Calculated properties

## Ga$_{2}$TiO$_{5}$ (P2$_{1}$/c), (1 2 0) face
r2SCAN meta-GGA results
γ$_{surf}$: 1.01 J/m²

## HfAl2 (I41/amd), (114) surface
r2SCAN meta-GGA results
γ$_{surf}$: 1.83 J/m²

## CuHgSeBr (Pmma), (210) surface
r²SCAN+rVV10 results
γ$_{surf}$: 0.38 J/m²

## BaBi2O6 (P-31m), (10-11) surface
r2SCAN meta-GGA results
γ$_{surf}$: 0.71 J/m²

## Bi$_{4}$Te$_{5}$S (Cm), (1 0 0) face
r²SCAN+rVV10 results
γ$_{surf}$: 0.15 J/m²

## BaLa$_{2}$O$_{2}$N (P$\bar{3}$m1), (01$\bar{1}$3) face
r²SCAN+rVV10 results
γ$_{surf}$: 0.85 J/m²

## SrRh$_{2}$Ge$_{2}$ (I4/mmm), (0 0 1) face
r2SCAN meta-GGA results
γ$_{surf}$: 0.97 J/m²

## KNaLa$_{2}$TiVO$_{8}$ (P4mm), (1 0 0) face
r2SCAN meta-GGA results
γ$_{surf}$: 0.98 J/m²

## K$_{2}$AlH$_{5}$ (P4/mmm), (1 1 1) face
r2SCAN meta-GGA results
γ$_{surf}$: 0.29 J/m²

## brannerite-type ZnV2O6 (C2/m), (201) surface
r2SCAN meta-GGA results
γ$_{surf}$: 0.51 J/m²

## TaIrGe (F-43m), (331) surface
r2SCAN meta-GGA results
remark: may be polar
γ$_{surf}$: 2.52 J/m²

## Cu$_{2}$NiSi (P4/nmm), (1 1 3) face, no spin
r2SCAN meta-GGA results
remark: perhaps lowered by a distortion
γ$_{surf}$: 1.37 J/m²

## Cs$_{2}$Rb$_{2}$PdTe$_{2}$Cl$_{2}$ (Cmcm), (0 4 1) face
r²SCAN+rVV10 results
γ$_{surf}$: 0.29 J/m²

## MgZnO$_{2}$ (Pmmn), (1 0 0) face
r2SCAN meta-GGA results
γ$_{surf}$: 0.96 J/m²

## V$_{6}$GeSi (Pm$\bar{3}$), (1 1 1) face
r2SCAN meta-GGA results
γ$_{surf}$: 2.47 J/m²

## CsPt$_{3}$O$_{6}$ (Cmcm), (0 0 1) face
r2SCAN meta-GGA results
γ$_{surf}$: 0.29 J/m²

## wurtzite-derived magnesium germanium nitride, (2 1 0) face
r2SCAN meta-GGA results
remark: may be polar
γ$_{surf}$: 2.05 J/m²

## K$_{5}$NaLiAl$_{3}$Ge$_{2}$O$_{12}$ (P1), (0 1 1) face
r2SCAN meta-GGA results
γ$_{surf}$: 0.91 J/m²

## Er$_{3}$O$_{3}$SeCl (R$\bar{3}$m), (0001) face
r²SCAN+rVV10 results
γ$_{surf}$: 0.12 J/m²

## KAg$_{3}$GaTa$_{3}$O$_{12}$ (P2$_{1}$/m), (1 1 $\bar{1}$) face
DFT (PBEsol) results
γ$_{surf}$: 0.90 J/m²

## HgZn3Te4 (I-42m), (102) surface
r²SCAN+rVV10 results
γ$_{surf}$: 0.39 J/m²

## Ti$_{3}$Co$_{4}$Be$_{7}$Si (R$\bar{3}$m), (0001) face
r2SCAN meta-GGA results
γ$_{surf}$: 2.24 J/m²

## Pb$_{2}$PtHfSn$_{2}$O$_{12}$ (P2/c), (0 1 1) face
r2SCAN meta-GGA results
γ$_{surf}$: 1.29 J/m²

## LaCoSn$_{2}$ (Cmcm), (1 3 1) face
r2SCAN meta-GGA results
γ$_{surf}$: 0.88 J/m²